Computed values

formula & space group & system & method & remark & result \\
\hline
SnRuSr$_{2}$O$_{6}$ & No. 87 & - & SCAN & - & DOS within ~0.2 eV of E$_{F}$ 0.925 states/eV per atom; max. atomic spin moment m$_{s}$ 0.000 Bohr magnetons \\
tetragonal ZrO$_{2}$ & - & - & PBE & - & lowest zone-centre optic mode frequency (negative when imaginary) 72.33 cm⁻¹ \\
InAlPAs & P3m1 & - & GFN1-xTB (tight binding) & - & V/N 23.6 Å³ per atom \\
LaScGeI2 & - & atomically thin sheet & PBE & doubtful & EA 4.56 eV \\
Mg3PAs & Pmm2 & -1.5% biaxial strain in the (010) plane & PBEsol & - & V/N 22.2 Å³ per atom \\
HfTa2NbN4 & P2/m & - & MACE-MPA-0 (machine-learned potential) & - & formation energy -1.16 eV/atom \\
hexagonal GeSe & No. 186 & - & LDA & - & relative total energy (Pnma phase taken as zero) 163.2 meV per atom \\
Ag3Au5 & I4/mmm & +2% biaxial strain in the (110) plane, other dimensions held & SevenNet-l3i5 (machine-learned potential) & - & strain-induced change in total energy 10.43 meV per atom; mean in-plane stress σ$_{∥}$ (positive = tensile) 4.383 GPa \\
Al5NP2As2 & R3m & - & MACE-MPA-0 (machine-learned potential) & without LO-TO splitting & maximum zone-center phonon frequency (no LO-TO splitting) 671 cm⁻¹ \\
hexagonal Zr$_{3}$O & No. 182 & - & PBE & - & formation energy -1.39 eV/atom \\
IrNi3Ge2Si2 & Pm & +3% biaxial strain in the (001) plane, other dimensions held & PBEsol & - & average nearest-neighbor distance 2.363 Å; smallest first-neighbour distance of germanium 2.394 Å; longest Ge–neighbour distance in the first coordination sphere 2.879 Å \\
CuSn3 & P63/mmc & - & PBEsol & - & lattice parameter a 7.478 Å; cell parameter along the c axis 3.897 Å; ρ 7.385 g cm⁻³; average nearest-neighbor distance 2.718 Å; minimum nearest-neighbour distance for Sn 2.718 Å \\